First-principles data

Ni4 Rh1 Y1 [F-43m, cubic] by r²SCAN => computed band gap 0.00 eV
Fe1 Mn1 V4 [C2/m, monoclinic] by r²SCAN => states at the Fermi level per eV per atom of its element (V 3d) 0.61, states at the Fermi level per eV per atom of its element (Mn 3d) 0.30, states at the Fermi level per eV per atom of its element (Fe 3d) 0.24
Hg1 I8 Tl2 [C2/m, monoclinic] by r2SCAN+rVV10 => mean Bader charge (Tl) 0.77 e, mean Bader charge (Hg) 0.53 e, mean Bader charge (I) -0.26 e
Al10 Ba3 Ge1 O20 [C2/m, monoclinic] by r²SCAN => mean Bader charge (Ba) 1.64 e, mean Bader charge (Al) 2.57 e, mean Bader charge (Ge) 2.55 e, mean Bader charge (O) -1.66 e
C1 F2 Gd1 Y1 [P3m1, trigonal] by r²SCAN => field gradient Vzz (Gd) 6.01 ×10²¹ V/m², field gradient's asymmetry (Gd) 0.01, quadrupole coupling size (Gd) 184 MHz, highest NQR line (Gd) 92.2 MHz, field gradient Vzz (Y) 1.85 ×10²¹ V/m², field gradient's asymmetry (Y) 0.01
Ba4 Cl6 Se1 [Imm2, orthorhombic] by r2SCAN+rVV10 => mean electron effective mass 1.00 electron masses
Bi3O4At [P4/mmm] by r2SCAN shifted to the HSE06 gap with spin–orbit coupling => refractive index at long wavelengths 2.98, electronic permittivity 8.85, refractive index at 589 nm 2.96, birefringence at long wavelengths 0.390, birefringence at 589 nm 0.032, onset of direct absorption at 1 per μm 0.78 eV
ordered Ta0.75Nb0.25S2 [R-3m, rhombohedral] by r2SCAN+rVV10 => resistivity times mean free path along worst axis 140 ×10⁻¹⁶ Ω m²
Ge1 Ir1 P1 [Pmn21, orthorhombic] by r2SCAN shifted to the HSE06 gap => refractive index at 589 nm (along a) 4.27, refractive index at 589 nm (along b) 4.80, refractive index at 589 nm (along c) 4.16
Au1 Br2 Cs1 F1 [I4/mmm, tetragonal] by r2SCAN+rVV10 => mean electron effective mass 0.09 electron masses
Nb4 Se8 Sr1 [C2/m, monoclinic] by r2SCAN+rVV10 => nearest neighbours (Nb–Se) 2.56 Å, nearest neighbours (Sr–Se) 2.99 Å
Ba2BiSe4 [Pbam] by r2SCAN+rVV10 => resistivity times mean free path along worst axis 61.4 ×10⁻¹⁶ Ω m²